transition-state theory on optB88-vdW//r2SCAN+rVV10 run on a-Al2O3 slab with 7.2 surface OH per nm², reaction [C4H11O3Si]* + Mo(CO)6 → [C4H11O3Si]Mo(CO)5* + CO at a full inhibitor layer of butyltrihydroxysilane (bound by Si(nBu)(OH)3 + OH* → SiC4H11O3* + H2O; 3.6 per nm²), less one molecule per cell,, 1.11 nm² cell, gas at 10 Pa (remark: not checked against measurements; one patch of a glass that a learned potential made; the reference layer relaxed to a lower form; the slab has a lower form; with estimated vibrations) finished: lg(r_net / s⁻¹) per site, competing pathways excluded, T = 150 °C = -6.0, lg(r_net / s⁻¹) per site, competing pathways excluded, T = 250 °C = -4.8, lg(r_net / s⁻¹) per site, competing pathways excluded, T = 350 °C = -4.0
transition-state theory on rev-vdW-DF2//r2SCAN+rVV10 run on bare (110) face of tungsten, reaction AlMe3 → C3H8Al* + H* (by C-H scission; AlMe3 = trimethylaluminium), 1.13 nm² cell, gas at 10 Pa (remark: this method missed its lab check on sticking probabilities; a lower path may exist; with estimated vibrations) finished: lg(r_net / s⁻¹) per site, competing pathways excluded, T = 150 °C = 4.5, lg(r_net / s⁻¹) per site, competing pathways excluded, T = 250 °C = 4.4, lg(r_net / s⁻¹) per site, competing pathways excluded, T = 350 °C = 4.4, lg(r_net / s⁻¹) per site, competing pathways excluded, T = 450 °C = 4.4
transition-state theory on rev-vdW-DF2//r2SCAN+rVV10 run on bare (110) face of molybdenum, reaction Ru(tmm)(CO)3 → C7H5O3Ru* + H* (by C-H scission; Ru(tmm)(CO)3 = tricarbonyl(trimethylenemethane)ruthenium) at a full inhibitor layer of acetylacetone (enol) (bound by Hacac → C5H7O2* + ½ H2; 3.3 per nm²), 1.54 nm² cell, gas at 10 Pa (remark: not checked against measurements; assumes that the H is carried off; with estimated vibrations) finished: lg(r_net / s⁻¹) per site, competing pathways excluded, T = 150 °C = -32.3, lg(r_net / s⁻¹) per site, competing pathways excluded, T = 250 °C = -26.7, lg(r_net / s⁻¹) per site, competing pathways excluded, T = 350 °C = -22.9
transition-state theory on rev-vdW-DF2//r2SCAN+rVV10 run on bare C54 TiSi2(001) surface, reaction Ru(tmm)(CO)3 → Ru(tmm)(CO)2* + CO* (Ru(tmm)(CO)3 = tricarbonyl(trimethylenemethane)ruthenium) at a full inhibitor layer of pyridine (bound by pyridine → C5H4N* + H*; 3.8 per nm²), less one molecule per cell,, 1.57 nm² cell, gas at 10 Pa (remark: not checked against measurements; from a constrained structure, not a true saddle; the slab has a lower form; the top may be a constrained point on the way into the layer; with estimated vibrations) finished: lg(r_net / s⁻¹) per site, competing pathways excluded, T = 150 °C = -24.3, lg(r_net / s⁻¹) per site, competing pathways excluded, T = 250 °C = -20.1, lg(r_net / s⁻¹) per site, competing pathways excluded, T = 350 °C = -17.2
transition-state theory on ωB97M-V//r2SCAN+rVV10 run on amorphous SiO2 with 4.1 × 10¹⁴ F atoms/cm², reaction RuO4 → RuO4* (with its Ru=O added across a bond of the surface's Si, which opens), 1.45 nm² cell, gas at 10 Pa (remark: r2SCAN+rVV10 missed its lab check on sticking probabilities; a higher saddle may lie on the way; an unconfirmed saddle; its electronic state is in doubt; one patch of a glass that a learned potential made; the product can fall back, so it assumes a further step that takes 1 s; the product is barely a minimum; the slab has a lower form; with estimated vibrations) finished: lg(r_net / s⁻¹) per site, competing pathways excluded, T = 150 °C = -21.7, lg(r_net / s⁻¹) per site, competing pathways excluded, T = 250 °C = -20.0, lg(r_net / s⁻¹) per site, competing pathways excluded, T = 350 °C = -18.8, lg(r_net / s⁻¹) per site, competing pathways excluded, T = 450 °C = -17.9
transition-state theory on optB88-vdW//r2SCAN+rVV10 run on amorphous Si3N4 surface with 4.3 NH2 nm⁻² and 4.3 NH nm⁻², reaction Mo(CO)6 → Mo(CO)5* + CO at a full inhibitor layer of butylamine (bound by BuNH2 → C4H11N*; 1.7 per nm²), less one molecule per cell,, 1.16 nm² cell, gas at 10 Pa (remark: not checked against measurements; its edge-sharing tetrahedra may be unusually reactive; one patch of a glass that a learned potential made; the slab has a lower form; with estimated vibrations) finished: lg(r_net / s⁻¹) per site, competing pathways excluded, T = 150 °C = -5.6, lg(r_net / s⁻¹) per site, competing pathways excluded, T = 250 °C = -4.6, lg(r_net / s⁻¹) per site, competing pathways excluded, T = 350 °C = -3.9
transition-state theory on optB88-vdW//r2SCAN+rVV10 run on a-HfO2 slab with 6.7 surface OH per nm², reaction HfI4 → HfI4* (between the inhibitors) at a full inhibitor layer of (dimethylamino)trimethylsilane (bound by SiMe3(NMe2) + H* → SiC3H9* + C2H7N; 2.5 per nm²), less one molecule per cell,, 1.19 nm² cell, gas at 10 Pa (remark: not checked against measurements; a higher saddle may lie on the way; a lower path may exist; from a constrained structure, not a true saddle; one patch of a glass that a learned potential made; the product can fall back, so it assumes a further step that takes 1 s; the top may be a constrained point on the way into the layer; with estimated vibrations) finished: lg(r_net / s⁻¹) per site, competing pathways excluded, T = 150 °C = 3.9, lg(r_net / s⁻¹) per site, competing pathways excluded, T = 250 °C = 2.5, lg(r_net / s⁻¹) per site, competing pathways excluded, T = 350 °C = -0.2
transition-state theory on r2SCAN+rVV10 run on bare Cu(111), reaction HfCp2Cl2 → Hf(C5H5)2Cl* + Cl* (HfCp2Cl2 = dichlorobis(cyclopentadienyl)hafnium) at a full inhibitor layer of acetylacetone (enol) (bound by Hacac → C5H7O2* + ½ H2; 2.7 per nm²), less one molecule per cell,, 1.48 nm² cell, gas at 10 Pa (remark: not checked against measurements; a lower path may exist; the inhibitors move aside, over an unknown barrier; the product can fall back, so it assumes a further step that takes 1 s; with estimated vibrations) finished: lg(r_net / s⁻¹) per site, competing pathways excluded, T = 150 °C = -7.6, lg(r_net / s⁻¹) per site, competing pathways excluded, T = 250 °C = -8.7, lg(r_net / s⁻¹) per site, competing pathways excluded, T = 350 °C = -9.4
transition-state theory on rev-vdW-DF2//r2SCAN+rVV10 run on a-Ta2O5 slab with 4.7 surface OH per nm², reaction O-[C3H9Si]* + Ru(EtCp)2 → O-Ru(EtCp)* + [C3H9Si]EtCp (Ru(EtCp)2 = bis(ethylcyclopentadienyl)ruthenium) at a full inhibitor layer of (dimethylamino)trimethylsilane (bound by SiMe3(NMe2) + H* → SiC3H9* + C2H7N; 3.9 per nm²), less one molecule per cell,, 1.27 nm² cell, gas at 10 Pa (remark: not checked against measurements; a higher saddle may lie on the way; crowded by its periodic images; from a constrained structure, not a true saddle; one patch of a glass that a learned potential made; the slab has a lower form; with estimated vibrations) finished: lg(r_net / s⁻¹) per site, competing pathways excluded, T = 150 °C = -31.2, lg(r_net / s⁻¹) per site, competing pathways excluded, T = 250 °C = -25.7, lg(r_net / s⁻¹) per site, competing pathways excluded, T = 350 °C = -21.9
transition-state theory on r2SCAN+rVV10 run on H-terminated Si(100)-(2×1), one H per surface dimer atom, reaction Si-H* + RuCpEt(CO)2 → Si-Et* + RuH(C5H5)(CO)2 (RuCpEt(CO)2 = dicarbonyl(cyclopentadienyl)(ethyl)ruthenium), 1.18 nm² cell, gas at 10 Pa (remark: this method missed its lab check on sticking probabilities; a lower path may exist; with estimated vibrations) finished: lg(r_net / s⁻¹) per site, competing pathways excluded, T = 150 °C = -20.0, lg(r_net / s⁻¹) per site, competing pathways excluded, T = 250 °C = -16.4, lg(r_net / s⁻¹) per site, competing pathways excluded, T = 350 °C = -13.8, lg(r_net / s⁻¹) per site, competing pathways excluded, T = 450 °C = -12.0
transition-state theory on r2SCAN+rVV10 run on ruthenium (0001) surface with an ordered (2×2) oxygen adlayer in hcp hollows at 1/4 monolayer coverage, reaction Ru(EtCp)2 → C14H17Ru* + H* (by C-H scission, with the H going to the surface's O; Ru(EtCp)2 = bis(ethylcyclopentadienyl)ruthenium), 1.01 nm² cell, gas at 10 Pa (remark: this method missed its lab check on sticking probabilities; a higher saddle may lie on the way; crowded by its periodic images; the product can fall back, so it assumes a further step that takes 1 s; the saddle covers only part of the step; with estimated vibrations) finished: lg(r_net / s⁻¹) per site, competing pathways excluded, T = 150 °C = 1.5, lg(r_net / s⁻¹) per site, competing pathways excluded, T = 250 °C = 1.0, lg(r_net / s⁻¹) per site, competing pathways excluded, T = 350 °C = -1.1, lg(r_net / s⁻¹) per site, competing pathways excluded, T = 450 °C = -2.9
transition-state theory on HSE06-D3(BJ)//r2SCAN+rVV10 run on Cu2O(100) with 5.6 bridging OH per nm² (a model of copper's native oxide), reaction Ru(EtCp)2 → Ru(EtCp)* + EtCp* (Ru(EtCp)2 = bis(ethylcyclopentadienyl)ruthenium), 1.43 nm² cell, gas at 10 Pa (remark: r2SCAN+rVV10 missed its lab check on sticking probabilities; the product can fall back, so it assumes a further step that takes 1 s; the saddle may be that of another motion; with estimated vibrations) finished: lg(r_net / s⁻¹) per site, competing pathways excluded, T = 150 °C = -38.1, lg(r_net / s⁻¹) per site, competing pathways excluded, T = 250 °C = -33.1, lg(r_net / s⁻¹) per site, competing pathways excluded, T = 350 °C = -30.0, lg(r_net / s⁻¹) per site, competing pathways excluded, T = 450 °C = -27.7
transition-state theory on rev-vdW-DF2//r2SCAN+rVV10 run on hydroxylated m-ZrO2(-111) with 4.5 bridging OH/nm², reaction O-H* + Hf(NMe2)4 → O-Hf(NMe2)3* + HNMe2 (Hf(NMe2)4 = tetrakis(dimethylamido)hafnium) at a full inhibitor layer of (dimethylamino)trimethylsilane (bound by SiMe3(NMe2) + H* → SiC3H9* + C2H7N; 3.0 per nm²), 1.33 nm² cell, gas at 10 Pa (remark: not checked against measurements; from a constrained structure, not a true saddle; the final products' energy is unknown; with estimated vibrations) finished: lg(r_net / s⁻¹) per site, competing pathways excluded, T = 150 °C = -50.3, lg(r_net / s⁻¹) per site, competing pathways excluded, T = 250 °C = -42.2, lg(r_net / s⁻¹) per site, competing pathways excluded, T = 350 °C = -36.7
transition-state theory on r2SCAN+rVV10 run on amorphous TiO2 with 4.1 OH per nm², carrying the product of Ru(dmbd)(CO)3 → Ru(dmbd)(CO)2* + CO, reaction Ru(dmbd)(CO)2* + H2 → RuH(CO)2(dmbd·H)* (and then RuC8H12O2 leaves to the gas), 1.46 nm² cell, gas at 10 Pa (remark: not checked against measurements; a lower path may exist; an upper limit; one patch of a glass that a learned potential made; the saddle may be that of another motion) finished: lg(r_net / s⁻¹) per site, competing pathways excluded, T = 150 °C = -3.5, lg(r_net / s⁻¹) per site, competing pathways excluded, T = 250 °C = -1.8, lg(r_net / s⁻¹) per site, competing pathways excluded, T = 350 °C = -0.6, lg(r_net / s⁻¹) per site, competing pathways excluded, T = 450 °C = 0.3
transition-state theory on r2SCAN+rVV10 run on bare (0001) face of cobalt, reaction CoCp2 → C10H9Co* + H* (by C-H scission; CoCp2 = bis(cyclopentadienyl)cobalt) at a full inhibitor layer of (dimethylamino)trimethylsilane (bound by SiMe3(NMe2) → SiC5H14N* + ½ H2; 2.0 per nm²), less one molecule per cell,, 1.47 nm² cell, gas at 10 Pa (remark: not checked against measurements; assumes that the H is carried off; its electronic state is in doubt; with estimated vibrations) finished: lg(r_net / s⁻¹) per site, competing pathways excluded, T = 150 °C = 4.3, lg(r_net / s⁻¹) per site, competing pathways excluded, T = 250 °C = 4.2, lg(r_net / s⁻¹) per site, competing pathways excluded, T = 350 °C = 4.1
transition-state theory on rev-vdW-DF2//r2SCAN+rVV10 run on clean TiN (100) facet, reaction MoO2Cl2 → MoO2Cl* + Cl* at a full inhibitor layer of hexamethyldisilazane (bound by SiMe3(NHSiMe3) → Si2C6H18N* + ½ H2; 1.7 per nm²), less one molecule per cell,, 1.78 nm² cell, gas at 10 Pa (remark: not checked against measurements; its electronic state is in doubt; the product can fall back, so it assumes a further step that takes 1 s; with estimated vibrations) finished: lg(r_net / s⁻¹) per site, competing pathways excluded, T = 250 °C = -4.0, lg(r_net / s⁻¹) per site, competing pathways excluded, T = 400 °C = -2.9, lg(r_net / s⁻¹) per site, competing pathways excluded, T = 550 °C = -2.2
transition-state theory on optB88-vdW//r2SCAN+rVV10 run on wurtzite CoO(0001) with 5.7 bridging OH per nm² (a model of native cobalt oxide), reaction O-H* + HfCp(OMe)3 → O-Hf(C5H5)(OMe)2* + MeOH (HfCp(OMe)3 = (cyclopentadienyl)trimethoxohafnium), 1.40 nm² cell, gas at 10 Pa (remark: r2SCAN+rVV10 missed its lab check on sticking probabilities; includes a rearrangement of the surface; this method nearly closes the oxide's gap) finished: lg(r_net / s⁻¹) per site, competing pathways excluded, T = 150 °C = 4.1, lg(r_net / s⁻¹) per site, competing pathways excluded, T = 250 °C = 4.1, lg(r_net / s⁻¹) per site, competing pathways excluded, T = 350 °C = 4.1, lg(r_net / s⁻¹) per site, competing pathways excluded, T = 450 °C = 4.0